[r2SCAN+D4] hafnium titanium sulfide HfTi2S6 (P-31m): ΔEf = -1.60 eV per atom
[r2SCAN meta-GGA] lithium barium fluoride Li2BaF4 (P2): ΔEf = -3.56 eV per atom
[r2SCAN meta-GGA] titanium ruthenium boride Ti7Ru2B2 (Cmmm): ΔEf = -0.60 eV per atom
[r2SCAN meta-GGA] uranium rhenium silicide U4Re7Si6 (Im-3m): ΔEf = -0.48 eV per atom
[r2SCAN meta-GGA] strontium copper oxide Sr3Cu5O10 (P-1): ΔEf = -1.56 eV per atom
[r2SCAN+rVV10] Rb2AgCuCl6 (Fm-3m): ΔEf = -1.41 eV per atom
[optB86b-vdW] SiH3Cl (silyl chloride) (Cmc21): ΔEf = -0.35 eV per atom
[r2SCAN meta-GGA] PtKrF6 (P-1): ΔEf = -1.08 eV per atom
[DFT (PBE)] Er4Rh7Sn6 (Im-3m): ΔEf = -0.80 eV per atom
[r2SCAN meta-GGA] C15 YFe2 (Fd-3m): ΔEf = 0.04 eV per atom
[r2SCAN meta-GGA] CaIr4Ga4 (P4/mmm): ΔEf = -0.59 eV per atom
[r2SCAN+U+rVV10] V2O3(OH) (Pm): ΔEf = -2.21 eV per atom
[r2SCAN meta-GGA] CaCuSi (P63/mmc): ΔEf = -0.42 eV per atom
[r2SCAN+U] manganese iron indium oxide MnFeIn2O6 (P1): ΔEf = -1.85 eV per atom
[vdW-DF-cx] beta-stannous selenide: ΔEf = -0.45 eV per atom; vs measured: formation enthalpy -94.5 kJ/mol (β, 298 K)
[r2SCAN+U] copper manganese bromide CuMnBr4 (P2/m): ΔEf = -0.80 eV per atom